C₁₂H₁₂O₄ (C2/m) by r2SCAN+rVV10 -> mean electron mass 5.00 m_e
BaSrRh₂N₂ (P4̄m2) by r2SCAN -> volume 19.5 Å³/atom
Y4ScIn2 (R-3m) by r2SCAN -> field gradient Vzz (Sc) -0.22 ×10²¹ V/m², field gradient's asymmetry (Sc) 0.00, quadrupole coupling size (Sc) 1.17 MHz, highest NQR line (Sc) 0.250 MHz, field gradient Vzz (In) 0.54 ×10²¹ V/m², field gradient's asymmetry (In) 0.00
MgFe₂SnO₆ (R3) by r2SCAN+U -> gap slope with pressure 3.6 meV/GPa, calculated gap slope with log volume -0.67 eV, calculated least direct gap slope with log volume -0.28 eV, log moment slope with log volume 0.10, hydrostatic bulk modulus 187 GPa